Calculated properties

With DD-PBE0, we obtain for a substitutional arsenic impurity at the sulfur site in monoclinic Cd3SSe2 (Cc, monoclinic) (1 in 6) a computed energy separation between the highest filled and lowest empty states of 0.552 eV, a net spin magnetisation per cell of 1 Bohr magnetons and a highest spin moment of any atom of 0.353 Bohr magnetons. Calculations on a substitutional arsenic impurity at the silicon site in cubic Mg2SiO4 (Fd-3m, cubic) (1 in 8) with CAM-B3LYP yield a computed energy separation between the highest filled and lowest empty states of 4.670 eV, a net spin magnetisation per cell of 1 Bohr magnetons and a highest spin moment of any atom of 0.174 Bohr magnetons. Calculations on a substitutional magnesium impurity at the sodium site in monoclinic NaSeAsS (Cc, monoclinic) (1 in 8) with r2SCAN yield a computed energy separation between the highest filled and lowest empty states of 0.000 eV. Calculations on a substitutional antimony impurity at the cadmium site in tetragonal Mg2CdZnTe4 (I-42m, tetragonal) (1 in 4) with PBEsol+D3(BJ) yield a computed energy separation between the highest filled and lowest empty states of 0.000 eV. With CAM-B3LYP, we obtain for a substitutional cadmium impurity at the lithium site (site 2 of 2) in rhombohedral Li2CaPbCl6 (R3, rhombohedral) (1 in 8) a computed energy separation between the highest filled and lowest empty states of 3.747 eV, a net spin magnetisation per cell of 1 Bohr magnetons and a highest spin moment of any atom of 0.248 Bohr magnetons. Calculations on neutral antisite indium on the gallium sublattice (site 1 of 6) in monoclinic InGa6As6Sb (Cm, monoclinic) (42-atom cell) with HSE06 (remark: doubtful: the k-mesh, or the interpolation on it, may be too coarse) yield a computed energy separation between the highest filled and lowest empty states of 0.056 eV. With HSEsol, we obtain for a neutral vacant arsenic site in monoclinic GaAl3P3As (Pm, monoclinic) (32-atom cell) a computed energy separation between the highest filled and lowest empty states of 0.000 eV. With HSE06, we obtain for a substitutional chlorine impurity at the sulfur site (site 4 of 5) in triclinic Ge4Sb4S5Te5 (P1, triclinic) (1 in 10) a computed energy separation between the highest filled and lowest empty states of 0.000 eV.